Calculated properties

ferroelectric orthorhombic zirconium(IV) oxide, temperature: 600 by DFT (r2SCAN) -> Γ_4ph/Γ_total of heat-carrying phonons at 600 K (r2SCAN, BTE) 6 %, phonon MFP at 50% of cumulative κL at 600 K from the Boltzmann transport equation with r2SCAN 12.6 nm